Formula & Case & Functional & Remark & Result \\
\hline
SiClCH₃(a) → CH₃(a) + SiCl(a) at the Si-terminated MoSi₂(112) surface, tetragonal polymorph & - & rev-vdW-DF2 & not checked against measurements; the surface itself rearranges & energy change of the surface reaction, each species adsorbed on its own -0.11 eV \\
free-standing ZrO$_2$ slab (parent phase: polar orthorhombic Pca21, orientation: (100), cation layers: 5) & polar axis c, bare & r2SCAN+rVV10 & not checked against measurements; it may have no barrier to the lower form; only metastable & surface energy γ (mean of both faces) 1.7 J m-2; energy difference E − E$_m$ (m: bulk monoclinic P21/c phase) 596.7 meV per cation; relative energy (vs. this slab's lowest-energy structure found) 8 meV per cation; size of the vacuum-level shift from one face to the other 0.01 eV \\